Computed values

Compound & System & Method & Remark & Average ICOHP of the intact O–Ti back bonds before surface modification (lifted surface O bonded to 1 added H) [eV] & ICOHP_avg of retained O–Ti back bonds following the modification step (lifted surface O coordinated by 1 introduced H) [eV] \\
\hline
SrTiO$_3$(001) (tetragonal, TiO$_2$-terminated), bare before adsorption of 5.0 HF per nm² & surface area of 1.21 nm² per cell & r²SCAN+rVV10 & a rebuilt layer, which a real surface needn't reach; from a provisional projection & -3.51 & -5.16 \\